First-principles data

Formula	Symmetry	System	Functional	Remark	Result
GeSi3	P-4m2	Pd on Ge's site, an ordered alloy, in the growth that favours it most, with chemical potentials relative to the elements of -1.02 eV for Pd and 0 eV for Ge	r2SCAN with HSE06 band edges	not checked against measurements	defect formation energy of the +2 charge state for E_F at the valence band edge 1.81 eV; defect formation energy of the +1 charge state for E_F at the valence band edge 1.77 eV; defect formation energy of the 0 charge state for E_F at the valence band edge 2.02 eV; defect formation energy of the -1 charge state for E_F at the valence band edge 2.89 eV; formation energy with the Fermi level at midgap 2.02 eV
the reaction Al(N(CH3)2)2* → Al(N(CH3)2)* + N(CH3)2* on Al-terminated RuAl(100)	-	-	harmonic transition-state theory on rev-vdW-DF2	this method missed its lab check on barriers	log10(k_f/s⁻¹) at 200 °C 3.6; log10(k_f/s⁻¹) at 300 °C 5.3; log10(k_f/s⁻¹) at 400 °C 6.5; common logarithm of the rate constant of the back reaction in s⁻¹ per site, at 300 °C and unit coverages 9.1
gaseous Si(NH2)(OMe)3	-	name: aminotrimethoxysilane	PBE0-D3(BJ)//ωB97X-D3(BJ)	not checked against measurements	vertical ionization energy 9.47 eV; first adiabatic ionization energy 8.81 eV
gas-phase dissociation Si(O)MeF⁺ → SiOF⁺ + CH3	-	-	ωB97M-V//ωB97X-D3(BJ)	not checked against measurements	0 K dissociation energy 3.47 eV
gas-phase reaction SiH3(NiPr2) → SiH2 + HNiPr2	-	-	transition-state theory on ωB97M(2)//PBE0-D3(BJ)	not checked against measurements	log10[k∞(200 °C)/s⁻¹] -17.6; log10[k∞(300 °C)/s⁻¹] -12.2; log10[k∞(400 °C)/s⁻¹] -8.4
gas-phase dissociation GaMe2Cl → GaMeCl + CH3	-	-	CCSD(T)//ωB97X-D3(BJ)	not checked against measurements	energy required to break the bond at T = 0 K 3.23 eV
(0001) face of beta-Si3N4 covered with 6.0 OH and 6.0 NH per nm²	-	ordered monolayer of the silanetriol C2H8O3Si (O-H* + R-Si(OH)3 → O-Si(OH)2R* + H2O, R = ethyl), 2 molecules per nm², 1 per cell	rev-vdW-DF2	not checked against measurements; the silanes aren't cross-linked	energy of reaction per attached molecule starting from the unfunctionalised substrate and the gas (negative if downhill) -0.79 eV; areal reaction energy ΔE/A (uncoated surface and gas as reference, ΔE < 0 favorable) -1.6 eV/nm²
bare TiN(100)	-	WF6 adsorbed on a full inhibitor layer of acetylacetone (enol) (bound by Hacac → C5H7O2* + ½ H2; 3.4 per nm²), less one molecule per cell,, 1.78 nm² cell	r2SCAN+rVV10	not checked against measurements; it binds more strongly between the inhibitors; its electronic state is in doubt; the adsorbed precursor is ionized, so this holds only at about one per cell	molecular adsorption energy, E(surface + molecule) − E(surface) − E(molecule) -1.26 eV